Calculated properties

Task: estimate the r2SCAN on r2SCAN+rVV10 geometries result for a freestanding ZnO thin film with (10-10) orientation and 6 cation layers derived from the wurtzite structure (P63mc) (2×1 cell, bare, doped with 1 Be for Zn per 34 Å² cell, dopants in the second cation layer) (remark: the same calculation in r2SCAN+rVV10 missed its lab check).
Answer: segregation energy of beryllium relative to the middle of the film, negative if favourable -0.046 eV per Be